First-principles data

Q: What does LAK on r²SCAN geometries give for an O atom (neighbours Ga at 1.83 Å (which has 3 O), In at 2.17 Å (6 O), In at 2.21 Å (5 O), In at 2.21 Å (6 O); 2.88 Å from the defect) at an O vacancy (charge +1; the missing O was bonded to 1 In, 1 Ga and 1 Zn; nearest metals Zn at 1.7 Å, Ga at 2.1 Å, In at 2.5 Å, Ga at 3.2 Å and Ga at 3.5 Å) in amorphous InGaZnO4 quenched at 270 K/ps (remark: not checked against measurements; a learned potential made the glass; this form is never the stable one in HSE06)?
A: The isotropic ¹⁷O hyperfine coupling is -51.8 MHz, the principal ¹⁷O hyperfine value (smallest in size) is -39.9 MHz, the principal ¹⁷O hyperfine value (middle in size) is -40.0 MHz and the principal ¹⁷O hyperfine value (largest in size) is -75.5 MHz.